According to SOGGA, monoclinic NaLiCoSnO4 (space group P2/m) (remark: doubtful: it includes the strain energy of another functional's geometry) has a formation energy referenced to the P2/m phases of Na2CoSnO4 and Li2CoSnO4 of 32.71 meV per atom.